{"formula": "Cs4MnAs2S8", "sg": "P-1", "case": "(010) surface, ending in Cs over S", "xc": "r2SCAN+rVV10", "moment within spheres of topmost atoms (Mn) [μB]": 2.85}
{"formula": "wurtzite GaAs", "sg": "No. 186", "case": "point defect Vac_Ga, defect formation energy minimized over growth conditions", "xc": "r2SCAN with HSE06 band edges", "remark": "further charges may be stable", "formation energy with Fermi level at valence band top (charge +1) [eV]": 2.65, "formation energy with Fermi level at valence band top (charge 0) [eV]": 3.27, "formation energy with Fermi level at valence band top (charge -1) [eV]": 3.28, "formation energy with Fermi level at valence band top (charge -2) [eV]": 3.54, "formation energy with Fermi level at valence band top (charge -3) [eV]": 4.17}
{"formula": "Sr2GeO4", "sg": "Fddd", "case": "(111) surface, ending in Sr over O", "xc": "DFT (r2SCAN)", "tensile surface stress averaged over directions [N/m]": 0.6}
{"formula": "ZrSe3", "sg": "Cmcm", "case": "(010) surface, ending in 2 Se over Zr, from the bulk band edges", "xc": "r2SCAN+rVV10", "ionization energy [eV]": 5.6}
{"formula": "ordered Hf₀.₇₅Ti₀.₂₅O₂", "sg": "No. 121", "case": "point defect Ni_Hf, Wyckoff position 4d (0, 0.5, 0.25)", "xc": "r2SCAN with HSE06 band edges", "transition level above valence band (-2/-3) [eV]": 4.61, "transition level below conduction band (-2/-3) [eV]": 0.54, "transition level above valence band (-3/-4) [eV]": 5.12, "transition level below conduction band (-3/-4) [eV]": 0.04}
{"formula": "TiW7", "sg": "P4/mmm", "case": "(001) surface, ending in TiW over 2 W and, on the other side, ending in 2 W over 2 W and 2 W", "xc": "DFT (r2SCAN)", "mean surface energy [J/m²]": 4.02, "mean tensile surface stress averaged over directions [N/m]": 2.8}
{"formula": "(010)-oriented (NH₄)₂VOF₄ surface", "sg": "No. 33", "case": "terminated by H over H (out of NH₂), NH (out of NH₂) and F", "xc": "r2SCAN+U+rVV10", "outer atoms move out from slab middle (H) [Å]": -1.28}
{"formula": "CaAgBi", "sg": "No. 186", "case": "point defect C_Bi", "xc": "r2SCAN+rVV10 with HSE06 band edges", "transition level above valence band (0/-1) [eV]": 0.00, "transition level below conduction band (0/-1) [eV]": 0.12}
{"formula": "(001)-oriented CaGe₂VO₇ surface", "sg": "No. 5", "case": "terminated by O over Ge, from the bulk band edges", "xc": "hybrid DFT (HSE06)", "ionization energy [eV]": 6.7}
{"formula": "monoclinic HfO₂", "sg": "No. 14", "case": "S_O–Al_Hf pair", "xc": "DFT (r2SCAN)", "remark": "the host may rearrange around Al_Hf–S_O(+5); Al_Hf–S_O(+5) may not be converged; the host may rearrange around S_O(+6); S_O(+6) may not be converged; a level of Al_Hf–S_O may be missing", "binding energy (positive if they attract) (Al_Hf(-1) + S_O(+6) → Al_Hf–S_O(+5)) [eV]": 3.61}
{"formula": "(012)-oriented BaSbSe₂F surface", "sg": "No. 2", "case": "terminated by SbSe (out of SbSe₂) over Se (out of SbSe₂) and Ba, from the bulk band edges", "xc": "r2SCAN+rVV10", "electron affinity [eV]": 3.8}
{"formula": "WC-type MoN", "sg": "P-6m2", "case": "dilute Ta solute on Mo's site", "xc": "DFT (r2SCAN)", "remark": "with a chemical potential of 0.0 eV for the replaced atom", "heat of solution from its element [eV]": -1.88}
{"formula": "(112̄0)-oriented ordered ZnTe₀.₈Se₀.₂ surface", "sg": "No. 156", "case": "terminated by Zn₅Te₄Se over Zn₅Te₄Se", "xc": "r2SCAN+rVV10", "outer atoms move out from slab middle (Se) [Å]": -0.29}
{"formula": "rutile-type ZnF₂", "case": "point defect Vac_F, defect formation energy minimized over growth conditions", "xc": "r2SCAN with HSE06 band edges", "formation energy with Fermi level at valence band top (charge +1) [eV]": -3.37, "formation energy with Fermi level at valence band top (charge 0) [eV]": 1.87, "formation energy with Fermi level at valence band top (charge -1) [eV]": 6.35}
{"formula": "(010)-oriented Cr₃AlB₄ surface", "sg": "No. 47", "case": "terminated by Cr₂B₂ over CrAlB₂", "xc": "DFT (r2SCAN)", "work function [eV]": 4.8}
{"formula": "GaN", "case": "Mn_Ga–In_Ga pair", "xc": "hybrid DFT (HSE06)", "net spin moment (charge +2) [μB]": 2, "net spin moment (charge +1) [μB]": 3, "net spin moment (charge 0) [μB]": 4, "net spin moment (charge -1) [μB]": 5}
{"formula": "(1̄11)-oriented BaAg₂SnTeSe₃ surface", "sg": "No. 1", "case": "terminated by TeSe over BaAg, from the bulk band edges", "xc": "hybrid DFT (HSE06)", "electron affinity [eV]": 4.0}
{"formula": "(100)-oriented Sr₂MgGa₇ surface", "sg": "No. 115", "case": "terminated by SrMgGa₃ over SrGa₄", "xc": "DFT (r2SCAN)", "work function [eV]": 3.7}
{"formula": "Ni1.5Co1.5V2O8", "sg": "Cmce", "case": "random alloy", "xc": "r2SCAN+U", "formation energy [eV/atom]": -1.9}
{"formula": "UNiGa", "sg": "No. 189", "xc": "DFT (r2SCAN)", "net magnetic moment [μB/atom]": 0.0, "lab value": "saturation moment per atom 0.433 μB (single crystal, along c)"}
{"formula": "RbDyO₂", "sg": "No. 166", "case": "point defect Hᵢ", "xc": "r2SCAN with HSE06 band edges", "remark": "4f levels left out", "transition level above valence band (+1/-1) [eV]": 3.58, "transition level below conduction band (+1/-1) [eV]": 1.49}
{"formula": "(001)-oriented Ag₃SbF₁₂ surface", "sg": "No. 2", "case": "terminated by F over F and F, from the bulk band edges", "xc": "DFT (r2SCAN)", "electron affinity [eV]": 8.6}
{"formula": "(001)-oriented Cr₃C₂ surface", "sg": "No. 63", "case": "terminated by half a layer of CrC over Cr", "xc": "DFT (r2SCAN)", "moment within spheres of topmost atoms (Cr) [μB]": 1.93}
{"formula": "Y3PtIn3Sn2", "sg": "P-62m", "case": "neutral In vacancy, In-rich", "xc": "DFT (r2SCAN)", "unrelaxed formation energy [eV]": 0.90, "change of net moment [μB]": 0.0}